DFT results

We ran harmonic phonons (r2SCAN+U, with PBEsol+U's Born charges) on Li3CrF6 in R3 and found that its lowest q = 0 optical phonon wavenumber at the r2SCAN+U level (negative for an unstable mode) is 159 cm-1, its r2SCAN+U maximum zone-center phonon frequency without the nonanalytic correction is 549 cm-1, its wavenumber of the softest cell-doubling mode from r²SCAN+U (negative when imaginary) is 80 cm-1, its wavenumber of the largest imaginary mode at the r²SCAN+U level (written as negative, 0 if absent) is 0 cm-1, its maximum phonon frequency (r2SCAN+U) is 658 cm-1 and its average vibrational frequency from r2SCAN with a Hubbard U correction is 326 cm-1.

We ran r2SCAN+U, harmonic on VO(AsO4) (vanadyl arsenate) in C2 and found that its lowest q = 0 optical phonon wavenumber at the r2SCAN+U level (negative for an unstable mode) is 90 cm-1, its r2SCAN+U maximum zone-center phonon frequency without the nonanalytic correction is 1040 cm-1, its wavenumber of the softest cell-doubling mode from r²SCAN+U (negative when imaginary) is 44 cm-1, its wavenumber of the largest imaginary mode at the r²SCAN+U level (written as negative, 0 if absent) is 0 cm-1, its maximum phonon frequency (r2SCAN+U) is 1089 cm-1 and its average vibrational frequency from r2SCAN with a Hubbard U correction is 432 cm-1.